First-principles data

When a nanosheet of Sb4Se5S is calculated with PET-OMAD-S (machine-learned potential) (remark: doubtful: it relaxed to a cell whose proportions differ from the given one's by over 8%), the mixing energy relative to isostructural Sb2S3 and Sb2Se3 sheets is -0.740 meV/atom.
We ran HSE06 hybrid DFT on a neutral vacancy on the Cu sublattice (V_Cu) (site 2 of 2) in Ba2Cu3O5 in Cmmm, orthorhombic (50-atom cell, from the pure elements) (remark: doubtful: it includes the strain energy of another functional's geometry) and found that its formation energy E_f is 0.9 eV.
We ran HSE06 hybrid DFT on a sheet of RhPoBr and found that its calculated widest gap in the density of states around E_F is 2.134 eV and its calculated energy separation between the highest filled and lowest empty states is 2.134 eV.
We ran r2SCAN+rVV10 on the (11-20) surface of RuRhCoAl3 in P3m1 (6.2 Å film) and found that its DOS near E_F (about ±0.2 eV) is 0.591 states/eV per atom.
We ran r2SCAN meta-GGA on a Mo atom occupying a Ti lattice site (Mo_Ti) in pseudobrookite-type dialuminium titanium pentaoxide (1 in 6) (remark: doubtful: differences from other cells or methods may come from unequal k-meshes, smearings or other settings) and found that its largest on-site spin moment is 1.142 Bohr magnetons.
When a slab cut parallel to the (11-20) plane of LiYbPb (about 10 Å thick) is calculated with r2SCAN meta-GGA (remark: doubtful), the DOS near E_F (about ±0.2 eV) is 4.620 states/eV per atom.
When a N atom occupying an O lattice site (N_O) (site 8 of 8) in Al2TaNbO8 in Cm, monoclinic (12.5% N) is calculated with GW (G0W0 from r2SCAN), the calculated widest gap in the density of states around E_F is 2.554 eV and the calculated energy separation between the highest filled and lowest empty states is 2.554 eV.
We ran r2SCAN meta-GGA on a Ge atom occupying a P lattice site (Ge_P) in wurtzite-derived Zn2PN3 (1 in 6) (remark: doubtful: the moment doesn't fit the electron count, so bands are partly filled on this k-mesh) and found that its total spin moment per cell is 0.528 Bohr magnetons and its largest on-site spin moment is 0.062 Bohr magnetons.
When pseudobrookite-type Sc2TiO5 is calculated with DFT (PBEsol), the directionally averaged hole effective mass (harmonic mean) is 1.379 m_0, the shear modulus (VRH average) is 66.33 GPa, the VRH Young's modulus is 176.4 GPa, the Poisson's ratio (Hill) is 0.330 and the longitudinal wave velocity of the polycrystalline aggregate is 8.445 km/s.
When CeTiGe (001) in P4/nmm, tetragonal (15.5 Å film) is calculated with MACE-MPA-0 (machine-learned potential), the γ_surf is 0.5 J/m^2.
When Ga6N2PAs3 in P1, triclinic is calculated with DFT (PBEsol), the DOS near E_F (about ±0.4 eV) is 0.079 states/eV per atom.
We ran DFT (PBEsol) on Mn6Co5Ga in Cmmm, orthorhombic and found that its DOS near E_F (about ±0.4 eV) is 0.788 states/eV per atom, its spin polarization near the Fermi level is 63.90 %, its shear modulus (VRH average) is 108.0 GPa, its VRH Young's modulus is 275.8 GPa, its largest on-site spin moment is 2.834 Bohr magnetons and its Poisson's ratio (Hill) is 0.276.
When KMgSbBr5Cl in P1, triclinic is calculated with r2SCAN meta-GGA (remark: doubtful), the electron band mass is 1.10 m_0.
When a neutral vacancy on the Rh sublattice (V_Rh) in Mg6RhPt in C2/m, monoclinic (32-atom cell, from the pure elements) is calculated with DFT (PBEsol), the formation energy E_f is 1.2 eV.
We ran DFT (PBEsol) on Fe2CoNi3 in P-3m1 and found that its elastic stiffness coefficient c13 is 110.6 GPa, its elastic stiffness coefficient c33 is 437.0 GPa, its elastic stiffness coefficient c44 is 86.01 GPa, its largest on-site spin moment is 2.416 Bohr magnetons, its Poisson's ratio (Hill) is 0.301 and its longitudinal wave velocity of the polycrystalline aggregate is 6.171 km/s.
When a neutral Co vacancy (14-fold site) in FeCo4Ga3 in R-3m (32-atom cell, from the pure elements) is calculated with PET-OMat-S (machine-learned potential), the formation energy E_f is 0.7 eV.
We ran SOGGA on Cd9Al2Zn13O24 in P31m, trigonal (middle pair) (remark: doubtful: it includes the strain energy of another functional's geometry) and found that its pair interaction energy (negative = attractive) is 1.019 eV.
When a neutral La-on-In antisite defect (La_In) in CaLaRh4In2 in P-6m2, hexagonal (32-atom cell, from the pure elements) is calculated with MACE-MPA-0 (machine-learned potential), the formation energy E_f is -0.8 eV.
When a Cu atom occupying a Pd lattice site (Cu_Pd) in Pd2P in Fm-3m, cubic (1 in 16) is calculated with r2SCAN meta-GGA, the DOS near E_F (about ±0.4 eV) is 0.594 states/eV per atom.
We ran r2SCAN meta-GGA on a neutral Ge vacancy (site 3 of 3) in CaRhGe2 in C2/m (32-atom cell) and found that its average outward displacement of the defect's nearest neighbors is 0.176 angstrom and its maximum host-atom displacement Δr_max is 0.374 angstrom.
We ran PET-OMat-S (machine-learned potential) on a Li atom occupying a Mg lattice site (Li_Mg) (site 1 of 2) in Mg2HfZrN4 in P2/m, monoclinic (1 in 8) and found that its substitution energy E_sub is 1.5 eV.
When Na2US3 in C2/m is calculated with DFT (PBEsol), the minimum interatomic distance is 2.668 angstrom.
We ran r2SCAN meta-GGA on an Ag atom occupying a Pd lattice site (Ag_Pd) (14-fold site) in Sc4IrPd3 in P4/mmm, tetragonal (1 in 12) (remark: doubtful) and found that its substitution energy E_sub is 1.4 eV.
We ran r2SCAN meta-GGA on neutral interstitial Cd (Cd_i) in tetrapotassium cadmium hexachloride in R-3c, rhombohedral (44-atom cell) and found that its maximum host-atom displacement Δr_max is 1.858 angstrom.
When a neutral Ga-on-In antisite defect (Ga_In) (site 5 of 5) in In5GaP3As3 in Pm, monoclinic (24-atom cell, from the pure elements) is calculated with HSE06 hybrid DFT (remark: doubtful: it includes the strain energy of another functional's geometry), the formation energy E_f is 0.0 eV.
When a Pt atom occupying a Co lattice site (Pt_Co) (next to 7 Si and 1 V) in VCo2Si3 in R3m, rhombohedral (1 in 8) is calculated with r2SCAN meta-GGA, the substitution energy E_sub is -0.7 eV.
We ran SevenNet-0 (machine-learned potential) on a neutral Cu interstitial in Sr3Rh2Cu in R-3c (24-atom cell, from the pure elements) and found that its formation energy E_f is 0.5 eV.
When a Ru atom occupying a Rh lattice site (Ru_Rh) (5-fold site) in HfRh6Si4 in P-6m2, hexagonal (1 in 18) is calculated with DFT (PBEsol), the substitution energy E_sub is 0.6 eV.
When the (100) surface of beta-WB in Cmcm (7.9 Å film) is calculated with DFT-LDA, the calculated bandgap energy is 0.0 eV. In the lab, bulk WB (β, orthorhombic Bf CrB-type, Cmcm) shows a band gap of 0 eV (metallic, no gap).
We ran DFT (PBEsol) on SrPdZnSn2 (100) in P4/nmm, tetragonal (6.8 Å film) and found that its work function Φ is 3.9 eV.
We ran HSE12s on Y5Si3 in P63/mcm, hexagonal and found that its DOS near E_F (about ±0.4 eV) is 0.474 states/eV per atom.
We ran PET-OMat-S (machine-learned potential) on RhPd8 in I4/mmm, tetragonal and found that its V/N is 15 Å3/atom.